One impact of a neutral 50 eV Ar atom on Si(100)-(2×1), with one H on each dimer atom (incident at 55° from the normal, on a line that passes 1.74 Å from H 1.4 Å above the top and 0.54 Å from H 1.4 Å above the top, slab at 0 K, depths below the host's highest atom, negative above it) was studied in r2SCAN molecular dynamics (remark: one trajectory, not a mean), where its kinetic energy (KE) of the bombarding particle after 0.8 fs equals 50.00 eV, its kinetic energy (KE) of the bombarding particle after 5 fs equals 49.94 eV, its kinetic energy (KE) of the bombarding particle after 9.2 fs equals 49.67 eV, its kinetic energy (KE) of the bombarding particle after 13.4 fs equals 49.22 eV, its kinetic energy (KE) of the bombarding particle after 17.6 fs equals 48.96 eV and its kinetic energy (KE) of the bombarding particle after 21.9 fs equals 48.88 eV.
Within r2SCAN molecular dynamics, one impact of a neutral 50 eV Kr atom on (2×1)-reconstructed Si$_{0.5}$Ge$_{0.5}$(100) surface with every dimer atom capped by a single Cl (incident along the normal, on a line that passes 0.53 Å from Cl 2.0 Å above the top and 1.22 Å from Ge at the top, slab at 0 K, depths below the host's highest atom, negative above it) (remark: one trajectory, not a mean) is found to have a kinetic energy (KE) of the bombarding particle after 0.8 fs of 50.02 eV, a kinetic energy (KE) of the bombarding particle after 6.7 fs of 49.97 eV, a kinetic energy (KE) of the bombarding particle after 12.6 fs of 49.24 eV, a kinetic energy (KE) of the bombarding particle after 18.6 fs of 44.73 eV, a kinetic energy (KE) of the bombarding particle after 25.3 fs of 28.16 eV and a kinetic energy (KE) of the bombarding particle after 26.4 fs of 24.77 eV.
One impact of a neutral 50 eV Ar atom on (2×1) O overlayer of 0.5 ML coverage on Mo(110), O in threefold hollows (incident along the normal, aimed at a point 0.1 Å from the highest atom, which is O, on a line that passes 0.10 Å from O 1.1 Å above the top and 1.65 Å from Mo at the top, slab at 0 K, depths below the host's highest atom, negative above it) was studied in r2SCAN molecular dynamics (remark: one trajectory, not a mean), where its kinetic energy (KE) of the bombarding particle after 36.9 fs equals 0.34 eV, its kinetic energy (KE) of the bombarding particle after 70.3 fs equals 1.33 eV, its kinetic energy (KE) of the bombarding particle after 93.5 fs equals 1.61 eV, its kinetic energy (KE) of the bombarding particle after 115.3 fs equals 1.69 eV and its kinetic energy (KE) of the bombarding particle after 138.9 fs equals 1.68 eV.
Within r2SCAN molecular dynamics, one impact of a neutral 25 eV Ar atom on non-crystalline SiO$_2$ with Si-CH$_3$ groups at 4.1 per nm² (incident along the normal, on a line that passes 1.54 Å from O 3.2 Å below the top and 1.40 Å from O 5.8 Å below the top, slab at 0 K, at the moment of the greatest force on the projectile) (remark: the total energy wasn't well conserved; one trajectory, not a mean; a learned potential made the glass) is found to have a projectile kinetic energy of 3.25 eV.
Within r2SCAN molecular dynamics, one impact of a neutral 50 eV Kr atom on adsorbate-free monoclinic HfO$_2$($\bar{1}$11) (incident along the normal, aimed at a point 0.1 Å from the highest Hf atom, on a line that passes 1.69 Å from O at the top and 0.10 Å from Hf 0.9 Å below the top, slab at 0 K, depths below the host's highest atom, negative above it) (remark: one trajectory, not a mean) is found to have a kinetic energy (KE) of the bombarding particle after 1.2 fs of 50.03 eV, a kinetic energy (KE) of the bombarding particle after 7.3 fs of 50.05 eV, a kinetic energy (KE) of the bombarding particle after 13.3 fs of 49.94 eV, a kinetic energy (KE) of the bombarding particle after 19.4 fs of 48.85 eV, a kinetic energy (KE) of the bombarding particle after 25.7 fs of 40.64 eV and a kinetic energy (KE) of the bombarding particle after 33.2 fs of 3.43 eV.
Within r2SCAN molecular dynamics, one impact of a neutral 4 eV Xe atom on bare Pt(111) (incident at 45° from the normal, on a line that passes 1.61 Å from Pt at the top and 0.84 Å from Pt at the top, slab at 0 K, depths below the host's highest atom, negative above it) (remark: one trajectory, not a mean) is found to have a kinetic energy (KE) of the bombarding particle after 142.4 fs of 2.15 eV, a kinetic energy (KE) of the bombarding particle after 178.4 fs of 2.48 eV, a kinetic energy (KE) of the bombarding particle after 244.4 fs of 2.84 eV, a kinetic energy (KE) of the bombarding particle after 304.4 fs of 2.84 eV, a kinetic energy (KE) of the bombarding particle after 334.4 fs of 2.82 eV and a kinetic energy (KE) of the bombarding particle after 394.4 fs of 2.78 eV.
One impact of a neutral 25 eV He atom on bare W(100) (incident along the normal, on a line that passes 1.86 Å from W at the top and 1.99 Å from W at the top, slab at 0 K, depths below the host's highest atom, negative above it) was studied in r2SCAN molecular dynamics (remark: one trajectory, not a mean), where its kinetic energy (KE) of the bombarding particle after 456.3 fs equals 0.43 eV.